r²SCAN+rVV10 gives a 3-atom Bi cluster adsorbed on H-passivated Si(100)-2×1, one H bonded to every dimer atom (remark: this method missed its lab check; reactions weren't searched for, so a lower one may exist) a ΔE (surface-bond-breaking vs lowest-energy intact configuration) of -0.56 eV.

r²SCAN+rVV10 gives a cluster of 3 Ni atoms on Ru(0001) precovered with 0.25 ML of O at hcp sites in a (2×2) pattern (remark: the slab's magnetism may be an artefact; this method missed its lab check; reactions weren't searched for, so a lower one may exist) a ΔE (surface-bond-breaking vs lowest-energy intact configuration) of -0.36 eV.

r²SCAN+rVV10 predicts that a 6-atom Ti cluster on the bare TiC(100) surface (remark: this method missed its lab check; reactions weren't searched for, so a lower one may exist) has a ΔE (surface-bond-breaking vs lowest-energy intact configuration) of -0.31 eV.

r²SCAN+rVV10 gives a supported Mo_4 cluster on a single layer of MoSe2 (remark: this method missed its lab check; reactions weren't searched for, so a lower one may exist) a ΔE (surface-bond-breaking vs lowest-energy intact configuration) of -3.49 eV.

GGA-PBEsol gives a 3-atom Ru cluster on bare tetragonal W2N(001), of the β-Mo2N type (remark: the surface is metastable, as it has a lower form; the same calculation in r2SCAN+rVV10 missed its lab check; reactions weren't searched for, so a lower one may exist) a ΔE (surface-bond-breaking vs lowest-energy intact configuration) of -2.76 eV.

r²SCAN+rVV10 predicts that Mn 4-atom cluster supported on TiN(111) with a complete NH layer occupying the next layer of N sites (remark: an idealized termination; this method missed its lab check; reactions weren't searched for, so a lower one may exist) has a ΔE (surface-bond-breaking vs lowest-energy intact configuration) of -1.28 eV.

r²SCAN+rVV10 gives a cluster of 6 Ir atoms on α-cristobalite SiO2(101) with 4.9 surface Cl per nm² (remark: this method missed its lab check; reactions weren't searched for, so a lower one may exist) a ΔE (surface-bond-breaking vs lowest-energy intact configuration) of -3.41 eV.

r²SCAN+rVV10 predicts that tungsten cluster containing 5 atoms, supported on copper(100) (remark: this method missed its lab check; reactions weren't searched for, so a lower one may exist) has a ΔE (surface-bond-breaking vs lowest-energy intact configuration) of -0.57 eV.

r²SCAN+rVV10 predicts that a 4-atom molybdenum cluster supported on monolayer HfS2 in the 1T phase (remark: this method missed its lab check; reactions weren't searched for, so a lower one may exist) has a ΔE (surface-bond-breaking vs lowest-energy intact configuration) of -0.43 eV.